{"compound": "hydroxylated α-cristobalite SiO2(101) (single silanols, 4.9 OH/nm²)", "system": "band of the Si-O stretch of OH bonded to Si (mixed with the motion of the slab's own bonds; the 3rd highest in wavenumber of 3 such; one mode per cell) at the reacting site after the step O-H* + Si(nPr)(OMe)3 → O-Si(nPr)(OMe)2* + MeOH, 1.6 nm² cell", "method": "r2SCAN+rVV10", "remark": "such values missed their lab check in r2SCAN+rVV10; the product may have lower forms", "ω_harm [cm^-1]": 908, "harmonic frequency with H replaced by D [cm^-1]": 913}
{"compound": "amorphous InGaZnO4 (cooled at 3 K/ps)", "system": "H on metal at an O vacancy holding one H (charge -1; with two electrons trapped on metals)", "method": "HSE06 on r2SCAN geometries", "remark": "such values missed their lab check, which had only other elements; a learned potential made the glass; some sites may ionize in a larger cell; some sites include a lasting rearrangement of the glass; most sites are probably less stable than at charge +1", "size of the quadrupole coupling C_Q of ²H (mean over the 4 sites where it's bonded to 2 In) [MHz]": 0.055, "size of the quadrupole coupling C_Q of ²H (mean over the 3 sites where it's bonded to 1 In and 1 Zn) [MHz]": 0.057}